DFT results

- VBiO3 [Cc]: r2SCAN+U shear modulus 62 GPa, Young's modulus 158 GPa